DFT results

| compound | space group | method | result |
|---|---|---|---|
| Ca5As4 | No. 64 | r²SCAN+rVV10 | electron DOS effective mass 4.5 mₑ; CB effective density of states at 300 K 2.4e+20 cm⁻³; E_CB2 − E_CB1 0.00 eV; effective mass (holes) 0.67 mₑ; m_h* (DOS) 0.85 mₑ; valence-band effective DOS at 300 K 2e+19 cm⁻³ |
| GdBaSi4N7 | No. 186 | r²SCAN | electron DOS effective mass 0.34 mₑ; CB effective density of states at 300 K 5.1e+18 cm⁻³; energy of the next same-spin conduction band above the lowest conduction band 0.23 eV; E_CBM(opposite spin) − E_CBM 0.05 eV; effective mass (holes) 1.9 mₑ; m_h* (DOS) 3.2 mₑ |
| NiEuLiF6 | No. 163 | r²SCAN+U | electron DOS effective mass 32 mₑ; CB effective density of states at 300 K 4.6e+21 cm⁻³; energy of the next same-spin conduction band above the lowest conduction band 0.00 eV; effective mass (holes) 14 mₑ; m_h* (DOS) 14 mₑ; valence-band effective DOS at 300 K 1.4e+21 cm⁻³ |
| HfLiRbSe3 | No. 63 | r²SCAN+rVV10 | electron DOS effective mass 2.1 mₑ; CB effective density of states at 300 K 7.6e+19 cm⁻³; E_CB2 − E_CB1 0.06 eV; effective mass (holes) 0.44 mₑ; m_h* (DOS) 0.70 mₑ; valence-band effective DOS at 300 K 1.5e+19 cm⁻³ |
| HgAgF4 | No. 140 | r²SCAN | electron DOS effective mass 20 mₑ; CB effective density of states at 300 K 2.3e+21 cm⁻³; energy of the next same-spin conduction band above the lowest conduction band 0.00 eV; effective mass (holes) 23 mₑ; m_h* (DOS) 22 mₑ; valence-band effective DOS at 300 K 2.6e+21 cm⁻³ |
| NbPaIn2O8 | No. 65 | r²SCAN | electron DOS effective mass 2.6 mₑ; CB effective density of states at 300 K 1.1e+20 cm⁻³; E_CB2 − E_CB1 0.13 eV; effective mass (holes) 1.1 mₑ; m_h* (DOS) 2.8 mₑ; valence-band effective DOS at 300 K 1.2e+20 cm⁻³ |
| GdTmAg2Te4 | Cmm2 | r²SCAN+rVV10 | electron DOS effective mass 1.1 mₑ; CB effective density of states at 300 K 2.8e+19 cm⁻³; energy of the next same-spin conduction band above the lowest conduction band 0.06 eV; effective mass (holes) 0.43 mₑ; m_h* (DOS) 0.42 mₑ; valence-band effective DOS at 300 K 6.9e+18 cm⁻³ |
| FeSr2F6 | No. 14 | r²SCAN+U | electron DOS effective mass 27 mₑ; CB effective density of states at 300 K 3.5e+21 cm⁻³; energy of the next same-spin conduction band above the lowest conduction band 0.00 eV; E_CBM(opposite spin) − E_CBM 0.26 eV; m_h* (DOS) 26 mₑ; valence-band effective DOS at 300 K 3.3e+21 cm⁻³ |
| Co2OF3 | No. 12 | r²SCAN+U | electron DOS effective mass 4.3 mₑ; CB effective density of states at 300 K 2.3e+20 cm⁻³; energy of the next same-spin conduction band above the lowest conduction band 0.21 eV; E_CBM(opposite spin) − E_CBM 0.55 eV; effective mass (holes) 14 mₑ; m_h* (DOS) 7.0 mₑ |
| KSbTeSe | P3m1 | r²SCAN+rVV10 | electron DOS effective mass 0.24 mₑ; CB effective density of states at 300 K 2.9e+18 cm⁻³; E_CB2 − E_CB1 0.91 eV; effective mass (holes) 0.86 mₑ; m_h* (DOS) 4.0 mₑ; valence-band effective DOS at 300 K 2e+20 cm⁻³ |
| xenotime-type ErAsO4 | - | r²SCAN | electron DOS effective mass 0.45 mₑ; CB effective density of states at 300 K 7.6e+18 cm⁻³; E_CB2 − E_CB1 1.98 eV; effective mass (holes) 3.1 mₑ; m_h* (DOS) 5.3 mₑ; valence-band effective DOS at 300 K 3e+20 cm⁻³ |
| scandium tellurite (Sc2(TeO3)3) | No. 62 | r²SCAN | electron DOS effective mass 2.4 mₑ; CB effective density of states at 300 K 9.3e+19 cm⁻³; E_CB2 − E_CB1 0.00 eV; effective mass (holes) 3.3 mₑ; m_h* (DOS) 6.6 mₑ; valence-band effective DOS at 300 K 4.2e+20 cm⁻³ |
| C15H13IN2OS | No. 2 | r²SCAN+rVV10 | electron DOS effective mass 4.7 mₑ; CB effective density of states at 300 K 2.5e+20 cm⁻³; E_CB2 − E_CB1 0.09 eV; effective mass (holes) 7.0 mₑ; m_h* (DOS) 6.4 mₑ; valence-band effective DOS at 300 K 4.1e+20 cm⁻³ |
| AuYTe2 | No. 46 | r²SCAN+rVV10 | electron DOS effective mass 0.79 mₑ; CB effective density of states at 300 K 1.8e+19 cm⁻³; E_CB2 − E_CB1 0.07 eV; effective mass (holes) 0.37 mₑ; m_h* (DOS) 2.4 mₑ; valence-band effective DOS at 300 K 9.5e+19 cm⁻³ |
| AgCaF4 | No. 140 | r²SCAN | electron DOS effective mass 36 mₑ; CB effective density of states at 300 K 5.5e+21 cm⁻³; energy of the next same-spin conduction band above the lowest conduction band 0.00 eV; m_h* (DOS) 34 mₑ; valence-band effective DOS at 300 K 5e+21 cm⁻³; E(VB) − E(VB−1) in the spin channel of the valence-band maximum 0.00 eV |
| AcSAt | No. 166 | r²SCAN+rVV10 | electron DOS effective mass 3.3 mₑ; CB effective density of states at 300 K 1.5e+20 cm⁻³; E_CB2 − E_CB1 0.93 eV; effective mass (holes) 0.93 mₑ; m_h* (DOS) 0.96 mₑ; valence-band effective DOS at 300 K 2.3e+19 cm⁻³ |
| C18H18O5 | No. 5 | r²SCAN+rVV10 | electron DOS effective mass 6.8 mₑ; CB effective density of states at 300 K 4.4e+20 cm⁻³; E_CB2 − E_CB1 0.06 eV; effective mass (holes) 4.5 mₑ; m_h* (DOS) 7.4 mₑ; valence-band effective DOS at 300 K 5.1e+20 cm⁻³ |
| ScY3S6 | No. 58 | r²SCAN | electron DOS effective mass 0.48 mₑ; CB effective density of states at 300 K 8.3e+18 cm⁻³; E_CB2 − E_CB1 0.24 eV; effective mass (holes) 0.67 mₑ; m_h* (DOS) 0.75 mₑ; valence-band effective DOS at 300 K 1.6e+19 cm⁻³ |
| NpCu2K2Te4 | No. 12 | r²SCAN+rVV10 | electron DOS effective mass 5.4 mₑ; CB effective density of states at 300 K 3.1e+20 cm⁻³; energy of the next same-spin conduction band above the lowest conduction band 0.02 eV; effective mass (holes) 0.92 mₑ; m_h* (DOS) 3.2 mₑ; valence-band effective DOS at 300 K 1.4e+20 cm⁻³ |
| Rb2ZrBr4Cl2 | I4/mmm | r²SCAN+rVV10 | electron DOS effective mass 4.1 mₑ; CB effective density of states at 300 K 2.1e+20 cm⁻³; E_CB2 − E_CB1 0.08 eV; effective mass (holes) 1.2 mₑ; m_h* (DOS) 2.5 mₑ; valence-band effective DOS at 300 K 1e+20 cm⁻³ |
| Tl2MnSiPo4 | No. 121 | r²SCAN+rVV10 | electron DOS effective mass 0.44 mₑ; CB effective density of states at 300 K 7.3e+18 cm⁻³; energy of the next same-spin conduction band above the lowest conduction band 0.71 eV; effective mass (holes) 0.80 mₑ; m_h* (DOS) 1.1 mₑ; valence-band effective DOS at 300 K 2.8e+19 cm⁻³ |
| Fe2LiOF5 | No. 7 | r²SCAN+U | electron DOS effective mass 16 mₑ; CB effective density of states at 300 K 1.6e+21 cm⁻³; energy of the next same-spin conduction band above the lowest conduction band 0.00 eV; E_CBM(opposite spin) − E_CBM 0.10 eV; effective mass (holes) 7.3 mₑ; m_h* (DOS) 7.1 mₑ |
| KNiGa2(PO4)3·2H2O | No. 15 | r²SCAN+U | electron DOS effective mass 18 mₑ; CB effective density of states at 300 K 1.8e+21 cm⁻³; energy of the next same-spin conduction band above the lowest conduction band 0.00 eV; E_CBM(opposite spin) − E_CBM 0.18 eV; effective mass (holes) 5.8 mₑ; m_h* (DOS) 3.6 mₑ |
| C9H11Br2NO5 | No. 2 | r²SCAN+rVV10 | electron DOS effective mass 7.8 mₑ; CB effective density of states at 300 K 5.5e+20 cm⁻³; E_CB2 − E_CB1 0.15 eV; effective mass (holes) 4.2 mₑ; m_h* (DOS) 6.0 mₑ; valence-band effective DOS at 300 K 3.7e+20 cm⁻³ |
| ordered Ga0.5Al0.5N | No. 26 | r²SCAN | electron DOS effective mass 0.26 mₑ; CB effective density of states at 300 K 3.3e+18 cm⁻³; E_CB2 − E_CB1 2.08 eV; effective mass (holes) 1.8 mₑ; m_h* (DOS) 2.8 mₑ; valence-band effective DOS at 300 K 1.2e+20 cm⁻³ |
| C12H11N3O3 | No. 2 | r²SCAN+rVV10 | electron DOS effective mass 5.6 mₑ; CB effective density of states at 300 K 3.3e+20 cm⁻³; E_CB2 − E_CB1 0.03 eV; effective mass (holes) 10 mₑ; m_h* (DOS) 10 mₑ; valence-band effective DOS at 300 K 8.5e+20 cm⁻³ |
| LiTiF4 | Cmmm | r²SCAN+U | electron DOS effective mass 34 mₑ; CB effective density of states at 300 K 4.9e+21 cm⁻³; energy of the next same-spin conduction band above the lowest conduction band 0.11 eV; effective mass (holes) 24 mₑ; m_h* (DOS) 33 mₑ; valence-band effective DOS at 300 K 4.7e+21 cm⁻³ |
| Nd4Ga2O9 | P21/c | r²SCAN | electron DOS effective mass 0.49 mₑ; CB effective density of states at 300 K 8.5e+18 cm⁻³; E_CB2 − E_CB1 0.86 eV; effective mass (holes) 6.6 mₑ; m_h* (DOS) 6.0 mₑ; valence-band effective DOS at 300 K 3.7e+20 cm⁻³ |
| MoTiInO6 | No. 102 | r²SCAN+U | electron DOS effective mass 5.6 mₑ; CB effective density of states at 300 K 3.4e+20 cm⁻³; energy of the next same-spin conduction band above the lowest conduction band 0.00 eV; effective mass (holes) 16 mₑ; m_h* (DOS) 19 mₑ; valence-band effective DOS at 300 K 2e+21 cm⁻³ |
| Ba2PuO6H | No. 1 | r²SCAN | electron DOS effective mass 14 mₑ; CB effective density of states at 300 K 1.3e+21 cm⁻³; energy of the next same-spin conduction band above the lowest conduction band 0.01 eV; E_CBM(opposite spin) − E_CBM 0.10 eV; effective mass (holes) 5.6 mₑ; m_h* (DOS) 4.9 mₑ |
| AmCaLi6O6 | No. 163 | r²SCAN | electron DOS effective mass 8.7 mₑ; CB effective density of states at 300 K 6.5e+20 cm⁻³; energy of the next same-spin conduction band above the lowest conduction band 0.00 eV; E_CBM(opposite spin) − E_CBM 1.87 eV; effective mass (holes) 2.8 mₑ; m_h* (DOS) 2.8 mₑ |
| Sn2MgSe4 | No. 12 | r²SCAN+rVV10 | electron DOS effective mass 0.41 mₑ; CB effective density of states at 300 K 6.7e+18 cm⁻³; E_CB2 − E_CB1 1.63 eV; effective mass (holes) 0.55 mₑ; m_h* (DOS) 1.5 mₑ; valence-band effective DOS at 300 K 4.7e+19 cm⁻³ |